When the H-vacancy pair (H_i–V_N) in boron nitride (F-43m) (charge 0, atom: N with 4 B at 1.52 to 1.56 Å, 2.1 Å from the defect) is calculated with r2SCAN ΔSCF (remark: such values missed their lab check), the core-level N 1s binding-energy shift (relative to the perfect crystal) is -0.26 eV, the initial-state part of the N 1s shift (relative to the perfect crystal) is -0.30 eV and the final-state (screening) part of the N 1s shift (relative to the perfect crystal) is 0.04 eV.

We ran RPBE-D3//r2SCAN+rVV10 on MoF6 on an initially clean, non-crystalline InGaZnO4 surface (coverage 0.86 per nm², intact) (remark: not checked against measurements; partly dissociated, with a bond stretched by over 18%; one small patch, and a learned potential made the glass; a bond of the surface opens) and found that its adsorption energy (negative if bound) is -1.77 eV.

When an isolated neutral Ge–Bi atom pair (lowest electronic state found, relative to the separate atoms) is calculated with scalar-relativistic LDA (remark: not checked against measurements; lacks spin-orbit coupling, which matters here), the interaction energy (1.8 Å apart) is 2.760 eV, the interaction energy (2 Å apart) is -1.506 eV and the interaction energy (2.2 Å apart) is -3.096 eV.

When an O atom (bonded to 3 In and 1 Zn; 3.94 Å from the defect) at an O vacancy holding one H (charge +1; as H on metal; the missing O was bonded to 3 In and 1 Zn; nearest metals In at 2.0 Å, In at 2.2 Å, Zn at 2.2 Å, In at 2.7 Å and In at 3.5 Å) in amorphous In-Ga-Zn oxide (In:Ga:Zn = 5:1:3) is calculated with LAK on r2SCAN geometries (remark: such values missed their lab check; a learned potential made the glass), the quadrupole coupling C_Q of ¹⁷O is 1.89 MHz.

We ran scalar-relativistic r2SCAN on an isolated neutral Sr–Hf atom pair (lowest electronic state found, classical scattering by the repulsive part of the potential, by centre-of-mass energy) (remark: not checked against measurements) and found that its momentum-transfer cross section (at 100 eV) is 5.09 Å², its momentum-transfer cross section (at 300 eV) is 3.23 Å², its momentum-transfer cross section (at 1000 eV) is 1.81 Å² and its momentum-transfer cross section (at 3000 eV) is 1.01 Å².

We ran r2SCAN+rVV10 on the reaction SiCl2(g) → SiCl2* (addition to dangling bonds; the Si atom bridges the two sites) at the two atoms of one dimer (bare Ge and bare Ge) on otherwise H-covered Si(001)-2×1 (2.36 nm² cell) (remark: this method missed its lab check on barriers; no saddle was found; the barrier from the intact adsorbed state is unknown) and found that its activation barrier (from the start of the path) is 0.00 eV.

We ran r2SCAN+rVV10 on polar orthorhombic (Pca21) ZrO2 ((001) film at -3% biaxial strain) (remark: not checked against measurements) and found that its mean static permittivity (at fixed strain) is 22.8, its static permittivity normal to the film (at fixed strain) is 25.7, its mean optical permittivity is 5.08, its static permittivity along the long axis a (at fixed strain) is 19.6, its static permittivity along b (at fixed strain) is 23.3 and its static permittivity along the polar axis c (at fixed strain) is 25.7.

When platinum dialuminide (Fm-3m) (fluorite-type structure, in tension along [110], other stresses relaxed) is calculated with r2SCAN meta-GGA (remark: past the peak, where the crystal may have given way; past the first instability in r2SCAN), the volume change (at 22.5% tensile strain) is 0.7 %.

We ran HSE06 on r2SCAN geometries on a Ga atom (neighbours O at 1.81, 1.83, 1.86 and 1.87 Å; nearest metal Zn at 2.82 Å; 4.49 Å from the defect) at an O vacancy (charge +1; the missing O was bonded to 4 Zn; nearest metals Zn at 1.8 Å, Zn at 2.2 Å, Zn at 2.2 Å, Zn at 2.5 Å and Zn at 3.3 Å) in amorphous Ga-Zn oxide (Ga:Zn = 1:2) (remark: a learned potential made the glass; it may ionize in a larger cell; this form is never the stable one in HSE06) and found that its net s spin on the atom (in its PAW sphere) is 0.005 electrons, its net p spin on the atom (in its PAW sphere) is 0.003 electrons and its net d spin on the atom (in its PAW sphere) is 0.000 electrons.

When the unimolecular decomposition RuCl3Br⁻ → Cl + RuCl2Br⁻ in vacuum is calculated with ωB97M-V//ωB97X-D3(BJ) (remark: not checked against measurements), the dissociation energy at 0 K is 2.72 eV.

We ran B2GP-PLYP-D3(BJ)//ωB97X-D3(BJ) on the gas-phase dissociative ionization e⁻ + ZnEt(SMe) → ZnEt⁺ + SMe + 2 e⁻ (remark: not checked against measurements) and found that its thermochemical threshold energy at 0 K is 10.21 eV.

When the aqueous-phase hydrolysis of the Si-O linkage by water in the Si(OSiH3)2(OCH3)-OSiH3 cluster representing SiO2 (3 further explicit waters, in pure water, associative path) is calculated with PBE0-D3(BJ)/SMD//B3LYP-D4 (remark: this method missed its lab check), the Gibbs energy barrier at 25 °C (largest rise from the reactants or any minimum reached first) is 82.9 kJ/mol and the log10 of the Eyring rate per bond in s⁻¹ (25 °C, in pure water) is -1.7.

When an inhibitor layer of trimethoxy(phenyl)silane (bound by SiPh(OMe)3 + H* → SiC8H11O2* + CH4O) on methylated a-SiO2 (SiOCH model) with 2.8 Si-CH3 and 1.4 OH per nm² (1.45 nm² cell) is calculated with ωB97M-V//r2SCAN+rVV10 (remark: r2SCAN+rVV10 missed its lab check on layers' densities and losses; another form might fill its gaps; one patch of a glass that a learned potential made; the slab may have a lower form; this layer may not form), the saturation coverage (until sites run out or further molecules gain over 0.5 eV less than the first) is 0.7 molecules per nm².

When vacancy-mediated Al diffusion in tantalum carbide (Fm-3m) (on C's site, paired with a vacancy of C, rich limits set by the pure elements or spontaneous vacancies, ignoring other compounds) is calculated with optB86b-vdW on r2SCAN geometries (remark: the same calculation in r2SCAN missed its lab check; diffusion in real samples may be far faster), the activation energy of diffusion with equilibrium vacancies (Ta-rich) is 2.18 eV and the activation energy of diffusion with equilibrium vacancies (C-rich) is 2.78 eV.

When the reaction [C4H9S]* + MoO2Cl2 → Cl* + [C4H9S]MoO2Cl* at a full inhibitor layer of butanethiol (bound by BuSH → C4H9S* + ½ H2; 5.7 per nm²), less one molecule per cell, on clean Ru(0001) (1.57 nm² cell, gas at 10 Pa) is calculated with transition-state theory on optB88-vdW//r2SCAN+rVV10 (remark: not checked against measurements; from a constrained structure, not a true saddle; the adsorbed precursor is ionized, so this holds only at about one per cell; the top may be a constrained point on the way into the layer; with estimated vibrations), the log10 of the rate constant of the reaction from the adsorbed state in s⁻¹ (400 °C) is 4.4.

When interstitial H in HZO (Pc) (an ordered alloy, in the lowest form on its migration path) is calculated with HSE06 hybrid DFT (remark: a rival form or path lies close; not checked against measurements), the lowest principal value of the elastic dipole (positive if it expands the crystal) (charge +1, Fermi level at the valence band top) is -1.8 eV, the middle principal value of the elastic dipole (positive if it expands the crystal) (charge +1, Fermi level at the valence band top) is 3.3 eV and the highest principal value of the elastic dipole (positive if it expands the crystal) (charge +1, Fermi level at the valence band top) is 5.5 eV.

We ran DFT (PBEsol) on W-site Cr impurity at the edge dislocation (b = 1/2⟨111⟩) in tungsten (Im-3m) (Burgers vector 1/2⟨111⟩, line along ⟨112⟩, glide plane (110), one defect per 7.7 Å of line) and found that its distance from Cr to its nearest atom (in the bulk) is 2.7 Å and its Löwdin charge of Cr (in the bulk) is 0.35 e.

When the gas-phase reaction Sn(tBu)(NMe2)3 + HF → Sn(tBu)F(NMe2)2 + HNMe2 is calculated with r2SCAN-D4//PBE0-D3(BJ) (remark: not checked against measurements), the reaction enthalpy at 298 K is -83.4 kJ/mol.

We ran harmonic transition-state theory on r2SCAN+rVV10//rev-vdW-DF2 on the decomposition of chemisorbed or physisorbed CH2CCH2 to surface-bound CH2CCH and H on Al/Rh-terminated RhAl(110) (remark: the same calculation in rev-vdW-DF2 missed its lab check on barriers) and found that its log10 of the forward rate constant in s⁻¹ (200 °C) is 6.8, its log10 of the forward rate constant in s⁻¹ (300 °C) is 8.0, its log10 of the forward rate constant in s⁻¹ (400 °C) is 8.8, its log10 of the backward rate constant in s⁻¹ (300 °C, per site at unit coverages) is 2.7 and its log10 of the reaction probability per collision from the gas (300 °C) is 0.0.

We ran r2SCAN+rVV10 on Gd-doped wurtzite GaN with Gd on 16.7% of cation sites (stress-free, one quasi-random Ga40Gd8N48 cell) (remark: not checked against measurements) and found that its electromechanical coupling kt² is 4.3 %.

We ran DFT-LDA on the Ruddlesden-Popper phase Sr5Ti4O13 ((001) film at -3% biaxial strain, space group Ccce) (remark: not checked against measurements) and found that its strain energy relative to the stress-free cell is 488.6 meV per formula unit and its mean in-plane stress (positive if tensile) is -9.8 GPa.

When the aqueous cleavage of the Si-N bond of Si(NH2)3-NHSiH3 (a cluster model of silicon nitride) by HO2⁻ (keeping its O-O bond) (3 further explicit waters, etchant at 1 mol/L, associative path) is calculated with r2SCAN-D4/SMD//B3LYP-D4 (remark: this method missed its lab check; the change with temperature is unreliable; ωB97M-V's Si-N barriers are far below those from measured etch rates), the log10 of the Eyring rate per bond in s⁻¹ (80 °C, 1 mol/L of etchant) is 4.1.

When gaseous TiCl4(NCMe)⁺ (doublet, cation of: (acetonitrile)tetrachlorotitanium) is calculated with ωB97X-D3(BJ), the Hirshfeld charge on the Ti atom is 0.47 e, the least positive Hirshfeld charge on one Cl atom is -0.01 e, the most positive Hirshfeld charge on one Cl atom is 0.09 e, the Hirshfeld charge on the acetonitrile ligand is 0.38 e, the Hirshfeld spin population on the Ti atom is 0.00 and the lowest Hirshfeld spin population on one Cl atom is 0.00.

When an N dangling bond (backed by two Si) near the interface of Si2N2O on Si(001) (0.9 Å into the amorphous Si2N2O from interface 1, total charge -1, reaction: N-H + H in a bond of the channel → bare N + H2) is calculated with HISS (remark: one path at one site in one model; the bonds that change differ from those named; not checked against measurements), the forward barrier is 1.72 eV, the reverse barrier is 0.92 eV and the reaction energy (final less initial state) is 0.80 eV.

We ran ωB97M(2) with measured sublimation enthalpies on the reaction MoOF4(g) + 19/9 CH3CH(CH3)OH(g) → Mo(s) + 2 CH3C(CH3)O(g) + 1/3 CO2(g) + 4/9 H2O(g) + 4 HF(g) (remark: the same calculation in ωB97M-V missed its lab check) and found that its reaction enthalpy at 298 K is 1.74 eV.

When the reaction HI* + O* → OH* + I* on Si-terminated PtSi(011) (axes b < a < c) is calculated with r2SCAN+rVV10//rev-vdW-DF2 (remark: the same calculation in rev-vdW-DF2 missed its lab check; the surface itself rearranges; the top lies below the separated reactants or products), the activation barrier from the separately adsorbed reactants is -0.02 eV.

When the activated complex for sulfur diffusion into the (111) face of rhodium (1.8 S atoms/nm², between its most stable site on the surface and that up to 2.15 Å deep) is calculated with rev-vdW-DF2 (remark: the saddle leads to a state with a displaced host atom), the largest displacement of a host atom is 1.76 Å and the strain energy of the host lattice is 3.07 eV.

When cleavage on the (210) plane of NaCl (Fm-3m) (cut between atomic planes 1.25 Å apart, with Na and Cl outermost on both sides) is calculated with r2SCAN meta-GGA, the density of broken bonds is 17.1 per nm² and the longitudinal elastic stiffness along the plane's normal is 54 GPa.

We ran HSE06 on r2SCAN geometries on an O atom (bonded to 3 In and 1 Zn; 2.72 Å from the defect) at an O vacancy (charge +2; the missing O was bonded to 1 In and 3 Zn; nearest metals Zn at 2.2 Å, In at 2.3 Å, Zn at 2.5 Å, Zn at 2.5 Å and Zn at 3.4 Å) in amorphous In-Ga-Zn-O (In:Ga:Zn = 3:1:2) (remark: such values missed their lab check; a learned potential made the glass) and found that its quadrupole coupling C_Q of ¹⁷O is -4.44 MHz.

When the reaction AsHBr2(g) → AsHBr(g) + Br(g) is calculated with PBE0-D3(BJ)//ωB97X-D3(BJ) (remark: not checked against measurements), the bond dissociation energy at 0 K is 2.62 eV.

We ran scalar-relativistic MP2 on an isolated neutral Mn–Pb atom pair (lowest electronic state found, head-on collision, by centre-of-mass energy) (remark: not checked against measurements; lacks spin-orbit coupling, which matters here) and found that its distance of closest approach (at 1 eV) is 2.145 Å, its distance of closest approach (at 3 eV) is 1.986 Å, its distance of closest approach (at 10 eV) is 1.734 Å, its distance of closest approach (at 30 eV) is 1.464 Å and its distance of closest approach (at 100 eV) is 1.162 Å.

When interstitial Ru in zincblende aluminum arsenide is calculated with HSE06 hybrid DFT (remark: a lower state may be missing; this method missed its lab check), the highest stable charge is 2 e and the lowest stable charge is 0.00 e.